Computed values

PBE0-D3(BJ) predicts that the gas-phase reaction SbCl2(OtBu) → SbCl2 + OtBu has a Sb-O bond distance to the departing ligand in the reactant complex of 1.913 Å, a summed Wiberg-Mayer bond order to the departing ligand of 0.84, a relaxed force constant of the breaking bond of 349 N/m, a Bader fragment charge of the leaving ligand before dissociation of -0.59 e and a ΔE_elec for dissociation into unrelaxed fragments of 308 kJ/mol.
PBE0-D3(BJ) predicts that the gas-phase reaction SbCl3(OH2) → SbCl3 + H2O (remark: a ligand is only loosely held) has a Sb-O bond distance to the departing ligand in the reactant complex of 2.757 Å, a summed Wiberg-Mayer bond order to the departing ligand of 0.10, a Bader fragment charge of the leaving ligand before dissociation of 0.02 e and a ΔE_elec for dissociation into unrelaxed fragments of 38 kJ/mol.
PBE0-D3(BJ) gives the gas-phase reaction Sb(OEt)3 → Sb(OEt)2 + OEt a Sb-O bond distance to the departing ligand in the reactant complex of 1.960 Å, a summed Wiberg-Mayer bond order to the departing ligand of 0.72, a relaxed force constant of the breaking bond of 300 N/m, a Bader fragment charge of the leaving ligand before dissociation of -0.64 e and a ΔE_elec for dissociation into unrelaxed fragments of 332 kJ/mol.